Computed values

amorphous In-Ga-Zn oxide (In:Ga:Zn = 3:2:1), H atom (neighbours Zn at 1.64 Å (which has 3 O), In at 1.86 Å (5 O); nearest O at 2.56 and 2.61 Å) at interstitial H (charge -1; as H on metal; nearest metals Zn at 1.6 Å, In at 1.9 Å, In at 2.8 Å, Ga at 3.1 Å and In at 3.4 Å) by HSE06 on r2SCAN geometries (remark: such values missed their lab check, which had only other elements; a learned potential made the glass; usually not the lowest form at this charge; includes a lasting rearrangement of the glass) -> quadrupolar coupling C_Q(²H) 0.088 MHz, quadrupolar asymmetry 0.13
amorphous-phase In₂O₃, H atom (of a hydroxyl; nearest O at 1.027 and 1.52 Å; its O has In at 2.14 Å (which has 5 O), In at 2.28 Å (5 O), In at 2.34 Å (6 O)) at interstitial H (charge +1; as a hydroxyl; nearest metals In at 2.6 Å, In at 2.7 Å, In at 2.7 Å, In at 2.9 Å and In at 2.9 Å) by LAK on r2SCAN geometries (remark: such values missed their lab check, which had only other elements; a learned potential made the glass) -> quadrupolar coupling C_Q(²H) 0.134 MHz, quadrupolar asymmetry 0.05
amorphous In-Ga oxide (In:Ga = 1:2), H atom (of a hydroxyl; nearest O at 0.971 and 2.10 Å; its O has Ga at 2.03 Å (which has 5 O), Ga at 2.03 Å (5 O), In at 2.15 Å (6 O); H at 2.13 Å) at an O vacancy holding two H (charge +2; as one H on metal and a hydroxyl; the missing O was bonded to 2 In and 1 Ga; nearest metals Ga at 1.9 Å, In at 2.7 Å, Ga at 3.0 Å, Ga at 3.2 Å and In at 3.4 Å) by HSE06 on r2SCAN geometries (remark: such values missed their lab check, which had only other elements; a learned potential made the glass) -> quadrupolar coupling C_Q(²H) 0.278 MHz, quadrupolar asymmetry 0.07
amorphous Ga-Zn oxide (Ga:Zn = 5:1), H atom (neighbours Ga at 1.54 Å (which has 3 O); nearest O at 2.61 and 2.86 Å) at an O vacancy holding one H (charge -1; as H on metal; the missing O was bonded to 3 Ga; nearest metals Ga at 1.8 Å, Ga at 1.8 Å, Ga at 1.9 Å, Zn at 3.6 Å and Ga at 3.6 Å) by HSE06 on r2SCAN geometries (remark: such values missed their lab check, which had only other elements; a learned potential made the glass; metals trap two of the electrons) -> quadrupolar coupling C_Q(²H) 0.080 MHz, quadrupolar asymmetry 0.07
amorphous multicomponent oxide with In, Ga and Zn cations in a mole ratio of 1:3:6, H atom (neighbours Zn at 1.75 Å (which has 3 O), In at 1.91 Å (5 O); nearest O at 2.40 and 2.52 Å) at an O vacancy holding two H (charge 0; as two H on metals; the missing O was bonded to 1 Ga and 3 Zn; nearest metals Ga at 1.6 Å, Zn at 2.1 Å, Zn at 2.2 Å, Zn at 2.7 Å and Zn at 3.4 Å) by LAK on r2SCAN geometries (remark: such values missed their lab check, which had only other elements; a learned potential made the glass; the sign means little, as η is near 1) -> quadrupolar coupling C_Q(²H) -0.033 MHz, quadrupolar asymmetry 1
amorphous multicomponent oxide with In, Ga and Zn cations in a mole ratio of 5:1:6, H atom (of a hydroxyl; nearest O at 0.973 and 1.93 Å; its O has In at 2.26 Å (which has 6 O), In at 2.37 Å (6 O), In at 2.39 Å (5 O)) at interstitial H (charge -1; as a hydroxyl; nearest metals Zn at 2.6 Å, In at 2.7 Å, Ga at 2.8 Å, In at 2.9 Å and In at 2.9 Å) by HSE06 on r2SCAN geometries (remark: such values missed their lab check, which had only other elements; a learned potential made the glass; it may ionize in a larger cell; metals trap two of the electrons, and in HSE06 such forms are almost never as stable as charge +1) -> quadrupolar coupling C_Q(²H) 0.274 MHz, quadrupolar asymmetry 0.01
a-InZnO (In:Zn = 2:1), H atom (of a hydroxyl; nearest O at 0.979 and 1.96 Å; its O has Zn at 2.12 Å (which has 4 O), In at 2.17 Å (6 O), In at 2.30 Å (6 O)) at interstitial H (charge -1; as a hydroxyl; nearest metals Zn at 2.5 Å, In at 2.5 Å, Zn at 2.5 Å, In at 2.9 Å and Zn at 3.1 Å) by r2SCAN meta-GGA (remark: such values missed their lab check, which had only other elements; a learned potential made the glass; it may ionize in a larger cell; metals trap two of the electrons, and in HSE06 such forms are almost never as stable as charge +1) -> quadrupolar coupling C_Q(²H) 0.255 MHz, quadrupolar asymmetry 0.04
amorphous multicomponent oxide with In, Ga and Zn cations in a mole ratio of 2:1:2, H atom (neighbours Zn at 1.54 Å (which has 3 O); nearest O at 2.96 and 2.96 Å) at an O vacancy with one H 2.2 Å away (charge -1; as H on metal; the missing O was bonded to 1 In and 3 Zn; the metals nearest to the vacant site are Zn at 1.5 Å, In at 1.9 Å, Zn at 2.4 Å, Zn at 2.5 Å and Zn at 3.7 Å) by LAK on r2SCAN geometries (remark: such values missed their lab check, which had only other elements; a learned potential made the glass; metals trap two of the electrons, and in HSE06 such forms are almost never as stable as charge +1) -> quadrupolar coupling C_Q(²H) 0.072 MHz, quadrupolar asymmetry 0.01
a-InZnO (In:Zn = 5:1), H atom (of a hydroxyl; nearest O at 1.026 and 1.53 Å; its O has Zn at 1.98 Å (which has 4 O), Zn at 2.12 Å (5 O), In at 2.21 Å (6 O)) at interstitial H (charge +1; as a hydroxyl; nearest metals Zn at 2.5 Å, Zn at 2.5 Å, In at 2.7 Å, In at 2.7 Å and In at 2.8 Å) by HSE06 on r2SCAN geometries (remark: such values missed their lab check, which had only other elements; a learned potential made the glass) -> quadrupolar coupling C_Q(²H) 0.138 MHz, quadrupolar asymmetry 0.05